First-principles data

- bare, distorted (100) surface of cubic TaN, C atom (bonded to 3 H and Si; one of 3 alike) of intact adsorbed SiHMe3, areal coverage of 0.65 per square nanometer: r2SCAN ΔSCF on r2SCAN+rVV10 geometries (remark: not checked against measurements; the thin slab distorts; the surface is metastable, as it has a lower form; the slab is probably too thin, so it may be 0.4 eV off; at best metastable, as a reacted form is lower; the hole is probably overscreened in this small cell) core-level C 1s binding-energy shift (relative to C bonded to 3 H and Si in gaseous SiHMe3, after adding the adsorbate-free surface's work function) -1.08 eV, final-state (screening) part of the C 1s shift (relative to C bonded to 3 H and Si in gaseous SiHMe3, after adding the adsorbate-free surface's work function) -2.09 eV
- β-Si3N4(0001) functionalized with NH2 at 6.0/nm² and NH at 6.0/nm², band of the antisymmetric Si-N stretch of NH bonded to two Si (one mode per cell) at the reacting site after the step N-H* + Hf(NMe2)4 → N-Hf(NMe2)3* + HNMe2, 1.5 nm² supercell: r2SCAN+rVV10 (remark: the product may have lower forms) mean length of the bonds involved in the stretch 1.708 Å, longitudinal Cartesian force constant between the bonded atoms 20.6 eV/Å², portion of the band attributable to the stated motion 54 %
- Al7BN8 (Cm, no. 8), point defect As_i, ordered phase of the alloy: r2SCAN shortest As–N separation, defect charge +1 1.94 Å
- gaseous Si2H6, name: disilane: binary-encounter-Bethe (BEB) theory on G0W0 levels//ωB97X-D3(BJ) (remark: not checked against measurements) Maxwellian electron-impact ionization rate coefficient at T_e = 2 eV 2.1e-16 m³/s, Maxwellian electron-impact ionization rate coefficient at T_e = 3 eV 2e-15 m³/s, Maxwellian electron-impact ionization rate coefficient at T_e = 5 eV 1.4e-14 m³/s, Maxwellian electron-impact ionization rate coefficient at T_e = 10 eV 7.4e-14 m³/s